First-principles data

Formula  System  Functional  Remark  Result
amorphous HfO2 with 6.7 OH per nm²  reaction O-[C4H12NSi]* + Hf(NEtMe)4 → O-Hf(NEtMe)3* + [C4H12NSi]NEtMe (Hf(NEtMe)4 = tetrakis(ethylmethylamido)hafnium) at a full inhibitor layer of bis(dimethylamino)dimethylsilane (bound by SiMe2(NMe2)2 + H* → SiC4H12N* + C2H7N; 1.7 per nm²), 1.19 nm² cell, gas at 10 Pa  transition-state theory on ωB97M-V//r²SCAN+rVV10  not checked against measurements; a higher saddle may lie on the way; from a constrained structure, not a true saddle; one patch of a glass that a learned potential made; other bonds change too; the true top may be higher; with estimated vibrations  lg(r<sub>net</sub> / s⁻¹) per site, competing pathways excluded, T = 150 °C -15.1; lg(r<sub>net</sub> / s⁻¹) per site, competing pathways excluded, T = 250 °C -13.3; lg(r<sub>net</sub> / s⁻¹) per site, competing pathways excluded, T = 350 °C -12.0
TiN (100), bare  reaction Mo(CO)6 → Mo(CO)5* + CO* at a full inhibitor layer of pyridine (bound by pyridine → C5H4N* + ½ H2; 4.5 per nm²), lateral cell area 1.78 nm², under 10 Pa of gas  transition-state theory on rev-vdW-DF2//r²SCAN+rVV10  not checked against measurements; from a constrained structure, not a true saddle; its electronic state is in doubt; the inhibitors move aside, over an unknown barrier; with estimated vibrations  activation energy of the reaction from the adsorbed state, from the local Arrhenius slope at 250 °C 4.46 eV; log10 k<sub>fwd</sub> (k<sub>fwd</sub> in s⁻¹, adsorbed reactant) at 250 °C -32.4